First-principles data

| Compound | Space group | System | Functional | Remark | Substitution energy [eV] |
|---|---|---|---|---|---|
| BaSi2 | P6/mmm | Li substituting for Si, 1 in 24 | DFT-r2SCAN | - | -0.89 |
| Sr2Ca6Ir | Fm-3m | Pt on the Ir site, sublattice concentration 1/4 | optB88-vdW | doubtful: it includes the strain energy of another functional's geometry | -1.20 |